Simulation summary

Q: What does DD-RSH-CAM give for Ba on Si's site in α-Si3N4 (space group P31c) (site 6c at 0.08 0.51 0)?
A: The photoluminescence linewidth at 300 K for recombination of a conduction-band electron with the defect in charge state -1 is 0.75 eV.

Q: What does DFT (r2SCAN) give for the (321) surface of Y2BiO5 (space group P21/c) (ending in 3 O (out of Y2O10) over YBi, Y2O7 (out of Y2O10) and YBi)?
A: The specific surface energy is 0.77 J m⁻².